## monoclinic SrAu11Ge (C2/m, No. 12), (110) slab, slab: large
DFT-r2SCAN results
adsorption energy of COOH by r2SCAN: -1.26 eV
adsorption energy of HCOO by r2SCAN: -1.53 eV
adsorption energy of COOH less that of HCOO by r2SCAN: 0.268 eV

## L12 Cu3Au, (111) slab
DFT-r2SCAN results
adsorption energy of COOH by r2SCAN: -0.59 eV
adsorption energy of HCOO by r2SCAN: -1.41 eV
adsorption energy of COOH less that of HCOO by r2SCAN: 0.821 eV

## tetragonal Fe6CoGe (P4/mmm, No. 123), (112) slab, slab: large
DFT-r2SCAN results
adsorption energy of COOH by r2SCAN: -1.88 eV
adsorption energy of HCOO by r2SCAN: -2.24 eV
adsorption energy of COOH less that of HCOO by r2SCAN: 0.361 eV

## orthorhombic MnFe4Si3 (Cmcm, No. 63), (001) slab, slab: large
DFT-r2SCAN results
adsorption energy of COOH by r2SCAN: -1.37 eV

## tetragonal VFe6Ge (P4/mmm, No. 123), (001) slab
DFT-r2SCAN results
adsorption energy of COOH by r2SCAN: -1.67 eV
adsorption energy of HCOO by r2SCAN: -2.77 eV
adsorption energy of COOH less that of HCOO by r2SCAN: 1.101 eV

## orthorhombic Ca2Ni7P4 (Pmn21, No. 31), (001) slab
DFT-r2SCAN results
adsorption energy of COOH by r2SCAN: -2.18 eV
adsorption energy of HCOO by r2SCAN: -3.05 eV
adsorption energy of COOH less that of HCOO by r2SCAN: 0.872 eV

## orthorhombic YMgCo2Ni2 (Imm2, No. 44), (100) slab, slab: large
DFT-r2SCAN results
adsorption energy of COOH by r2SCAN: -2.46 eV
adsorption energy of HCOO by r2SCAN: -3.33 eV
adsorption energy of COOH less that of HCOO by r2SCAN: 0.868 eV

## tetragonal Fe3Co4Al (P4/mmm, No. 123), (312) slab, slab: large
DFT-r2SCAN results
adsorption energy of COOH by r2SCAN: -1.72 eV
adsorption energy of HCOO by r2SCAN: -2.68 eV
adsorption energy of COOH less that of HCOO by r2SCAN: 0.96 eV

## monoclinic CoCr2Se4 (C2/m, No. 12), (20-1) slab
DFT-r2SCAN results
adsorption energy of COOH by r2SCAN: 0.25 eV
adsorption energy of HCOO by r2SCAN: -1.29 eV
adsorption energy of COOH less that of HCOO by r2SCAN: 1.543 eV

## orthorhombic ErFe4Ge2 (Pnnm, No. 58), (110) slab
DFT-r2SCAN results
adsorption energy of COOH by r2SCAN: -1.66 eV
adsorption energy of HCOO by r2SCAN: -3.41 eV
adsorption energy of COOH less that of HCOO by r2SCAN: 1.756 eV

## rhombohedral Hf2Mn3Ni (R-3m, No. 166), (11-23) slab
DFT-r2SCAN results
adsorption energy of COOH by r2SCAN: -2.72 eV
adsorption energy of HCOO by r2SCAN: -4.00 eV
adsorption energy of COOH less that of HCOO by r2SCAN: 1.281 eV

## μ-Ta7Fe6, (0001) slab
DFT-r2SCAN results
adsorption energy of COOH by r2SCAN: -2.95 eV
adsorption energy of HCOO by r2SCAN: -4.16 eV
adsorption energy of COOH less that of HCOO by r2SCAN: 1.213 eV

## Nb2Co3Ga (P63/mmc), (0001) surface
DFT-r2SCAN results
adsorption energy of COOH by r2SCAN: -1.86 eV

## tetragonal LaFe2Ge2 (I4/mmm, No. 139), (001) slab
DFT-r2SCAN results
adsorption energy of COOH by r2SCAN: -1.48 eV
adsorption energy of HCOO by r2SCAN: -3.58 eV
adsorption energy of COOH less that of HCOO by r2SCAN: 2.095 eV

## cubic MnGa4 (Im-3m, No. 229), (110) slab
DFT-r2SCAN results
adsorption energy of COOH by r2SCAN: -1.21 eV
adsorption energy of HCOO by r2SCAN: -2.34 eV
adsorption energy of COOH less that of HCOO by r2SCAN: 1.128 eV